1. VWMo2Si8 (Pmmm): PET-OMat-S (machine-learned potential) G_VRH 157.1 GPa, E_VRH 372.9 GPa, ν_VRH 0.187, polycrystalline longitudinal elastic wave velocity v_l 7.794 km/s, polycrystalline transverse sound velocity 4.837 km/s, Debye characteristic temperature from elastic data 668.1 K
2. InAl3P2Sb2 (Amm2): DFT (PBEsol) G_VRH 32.10 GPa, E_VRH 82.38 GPa, maximum zone-centre phonon frequency ω_max of the modelled cell 373.6 cm^-1, ν_VRH 0.283, H_V (empirical estimate) 4.848 GPa, polycrystalline longitudinal elastic wave velocity v_l 5.124 km/s
3. In2SnSi3O11 (P1): SevenNet-l3i5+D3(BJ) (machine-learned potential) G_VRH 28.68 GPa, E_VRH 73.10 GPa, ν_VRH 0.275
4. Li2GaVO4 (I-4): MACE-MPA-0 (machine-learned potential) G_VRH 35.70 GPa, E_VRH 93.14 GPa, elastic stiffness c11 100.2 GPa, elastic stiffness c12 60.98 GPa, elastic stiffness c13 70.68 GPa, elastic stiffness c33 114.4 GPa
5. HfTaPt4 (Pmmm): PET-OMat-S (machine-learned potential) G_VRH 66.43 GPa, E_VRH 180.7 GPa, ν_VRH 0.360, polycrystalline longitudinal elastic wave velocity v_l 4.029 km/s, polycrystalline transverse sound velocity 1.885 km/s, Debye characteristic temperature from elastic data 246.3 K
6. MgAu2Se4 (I4_1/a): DFT (PBEsol) G_VRH 23.28 GPa, E_VRH 62.04 GPa, elastic stiffness c11 88.09 GPa, elastic stiffness c12 38.32 GPa, elastic stiffness c13 47.91 GPa
7. Ag2In2S3Se (C2): DFT (PBEsol) G_VRH 15.72 GPa, E_VRH 43.37 GPa, ν_VRH 0.379, polycrystalline longitudinal elastic wave velocity v_l 3.933 km/s, polycrystalline transverse sound velocity 1.734 km/s
8. Sc2Pt4Cu2B (I4/mmm): SevenNet-0 (machine-learned potential) (remark: doubtful: the cell is unstable against strain in DFT) G_VRH 22.33 GPa, E_VRH 64.16 GPa, elastic stiffness c11 216.9 GPa, elastic stiffness c12 168.2 GPa, elastic stiffness c13 138.8 GPa, elastic stiffness c33 202.8 GPa